formula & case & method & remark & energy change on ligand uptake [eV] \\
\hline
5-coordinate surface site on α-AlF$_3$(01$\bar{1}$2) & reaction Al* + THF(g) → Al(THF)* at a top Al atom (originally bonded to 5 F), 1.92 nm² surface cell & ωB97M-V//r2SCAN+rVV10 & not checked against measurements & -2.08 \\